Computed values

With r2SCAN, we obtain for monoclinic BeB$_2$O$_4$ (space group P2$_1$/m) a net moment of 0.00 μB/atom.
With phonons alone in r2SCAN, at 300 K, we obtain for CrB-type YGe a mean free path of electrons at 300 K in r2SCAN of 7.5 nm.
With phonons alone in r2SCAN, at 300 K, we obtain for monoclinic Ni$_4$Si$_3$P (space group Pm) (spin-orbit: if heavy) a phonon-limited resistivity at 300 K of 17.11 μΩ cm and a mean free path of electrons at 300 K in r2SCAN, with any correction for spin-orbit coupling of 8.0 nm.
With r2SCAN+rVV10, we obtain for Ta9As (space group Cmcm) a width of the hyperbolic range of photon energy of 0.00 eV, a chroma C* of 4, a lightness L* of 77, a redness a* of 1, a yellowness b* of 4 and a least plasma energy over polarisations of 2.83 eV.
With r2SCAN+U, we obtain for monoclinic Ni$_2$O$_3$ (space group P2/m) a largest atomic moment of 1.65 μB, a magnetisation of 0.00 T and a lead of parallel spins over the best other order of -62 meV per magnetic atom.
With HSE06, we obtain for orthorhombic Cu$_2$TiSe$_3$ (space group Pmmn) a theoretical least direct gap of 1.75 eV.
Calculations on tetragonal Ba$_2$SrOs$_3$Ir$_3$B$_6$ (space group I$\bar{4}$m2) (gap: HSE06) with Meep, on r2SCAN yield a mask's difference in best focus between two pitches of 5.6 nm and a contrast of the mask's dense lines of 96.9 %.
Calculations on tetragonal LaBiTh$_2$O$_4$ (space group P4/mmm) (temperature: 300) with Boltzmann equation in r2SCAN yield a mean lattice thermal conductivity at 300 K by the Boltzmann equation in r2SCAN of 6.57 W/(m K), a lattice thermal conductivity in r2SCAN at 300 K in the worst direction of 3.16 W/(m K), a ratio of the lattice thermal conductivity in r2SCAN at 300 K in the best direction to that in the worst of 2.6, a mean width of the phonons, as a share of their frequency, in r2SCAN at 300 K of 1.8 % and a share of the lattice thermal conductivity that is tunnelling between modes at 300 K by the Boltzmann equation in r2SCAN of 2.38 %.
With r2SCAN, we obtain for orthorhombic MgHfO$_2$F$_2$ (space group Cmmm) a bulk modulus of 146 GPa.
Calculations on orthorhombic Rb$_2$HfTaON$_3$ (space group Pbca) with r2SCAN yield a net moment of 0.00 μB/atom.
Calculations on Ir3PtGe4 (space group Pm) (spin-orbit: if heavy) with Eliashberg theory (on r2SCAN's linear response, with PBEsol's spin-orbit correction) yield a superconducting temperature by isotropic Eliashberg theory of 0.3 K, a superconducting temperature by anisotropic Eliashberg theory in r2SCAN, with any correction for spin-orbit coupling of 0.6 K, an electron-phonon coupling λ of 0.43, a logarithmic mean energy of the phonons that couple in r2SCAN, with any correction for spin-orbit coupling of 10.9 meV, a Sommerfeld coefficient γ in r2SCAN, with any correction for spin-orbit coupling of 8.06 mJ/(mol K²) and a London penetration depth without defects in r2SCAN, with any correction for spin-orbit coupling of 63 nm.
With r2SCAN, we obtain for Ni2GaO4 (space group Imma) a density of 6.03 g/cm³, an energy above competing phases of 26 meV/atom, a cohesive energy of 4.83 eV/atom and a states at Fermi level of 0.22 per eV per atom.